DFT results

We ran r2SCAN meta-GGA on O<sub>N</sub> (site 3 of 3) in CN<sub>5</sub>Zr<sub>6</sub> (#65) (20% O-doped) and found that its density of states within about 0.4 eV of the Fermi level is 0.336 states/eV per atom.
We ran PBE+D3 on the (100) facet of BiNa<sub>2</sub>O<sub>4</sub>Sb (#5) (11.8 Å slab) and found that its ionization energy is 5.45 eV.